Ca3Ni2Ga9 (Immm) by DFT-r2SCAN → enthalpy of formation -0.48 eV per atom
scandium sesquioxide (Sc2O3) (R-3c) by DFT-HSE06 → computed VBM–CBM gap 6.03 eV [experiment: Sc2O3 (Ia-3): band gap 5.7 eV]
AgAlTeS(010) slab (Cc) by DFT-r2SCAN → surface formation energy 0.35 J m-2
KLi3SiO4(110) slab (I4/m) by DFT-r2SCAN → surface formation energy 0.67 J m-2